Simulation summary

| crystal | symmetry | system | functional | remark | result |
|---|---|---|---|---|---|
| Ba2ScTaO6 | Pmm2 | -1% biaxial strain in the (010) plane | PBEsol | doubtful | mean electronic dielectric constant ε∞ 5.169; n∞ (orientational average) 2.273 |
| AlB5N5P | Cm | - | PET-OMat-S+D3(BJ) (machine-learned potential) | without LO-TO splitting | highest Γ-point phonon frequency 1411 cm^-1 |